First-principles data

Within PET-OMat-S (machine-learned potential), a neutral Si-on-Au antisite in BaAuIn2Si in I4mm (25-atom cell, from the pure elements) is found to have a formation energy of 1.45 eV.
orthorhombic SnZn₂Co₂Ge in Amm2, #38 was studied in vdW-DF-cx, where its density of states within about 0.4 eV of the Fermi level equals 0.623 states/eV per atom.
Within DFT-LDA, TaMoTe4 in Pmn21 is found to have a density of states within about 0.4 eV of the Fermi level of 0.426 states/eV per atom.
Within optB88-vdW, a (100) film of BaPd2Sb2 (about 7 Å thick, with Ni for the outermost Pd) is found to have a density of states within about 0.2 eV of the Fermi level of 0.845 states/eV per atom.
tetragonal Hf₂ScSi₂(100) in P4/mbm, #127 (3.5 Å slab) was studied in HSE03+SOC, where its density of states within about 0.2 eV of the Fermi level equals 0.934 states/eV per atom.
Within r2SCAN meta-GGA, orthorhombic Al₂InP₂Sb in Imm2, #44 is found to have a volume of 24.8 Å³/atom.
Neutral antisite Ge on the Co sublattice in tetragonal CuCoCaGe₂ in I4̄m2, #119 (25 atoms per supercell) was studied in vdW-DF-cx, where its density of states within about 0.4 eV of the Fermi level equals 0.573 states/eV per atom, its spin polarisation near the Fermi level equals -6.41 % and its largest spin moment on one atom equals 0.255 μB.
Within GGA-PBEsol, tetragonal Cu₂CaGeSe₄ in I4̄2m, #121 is found to have an elastic constant C13 of 51.04 GPa, an elastic constant C33 of 50.09 GPa, an elastic constant C44 of 9.15 GPa, a Poisson's ratio (Hill average) of 0.418 and a longitudinal speed of sound in a polycrystal of 3.723 km/s.
Zr4AsS5 in C2/m was studied in DFT-LDA, where its density of states within about 0.4 eV of the Fermi level equals 0.435 states/eV per atom.
rhombohedral calcium zirconate (CaZrO₃) in R3̄, #148 was studied in SevenNet-0 (machine-learned potential) (remark: without LO-TO splitting), where its highest zone-center phonon frequency equals 609 cm-1.
The (11-20) surface of YAlCO in R-3m (5.2 Å film) was studied in HSE06 hybrid DFT, where its ionization energy equals 3.58 eV.
Sc2NbB6 in P6/mmm was studied in PBEsol+DMFT, where its largest lasting moment of a d shell in the paramagnet equals 0.000 μB and its largest instantaneous moment of a d shell equals 1.674 μB.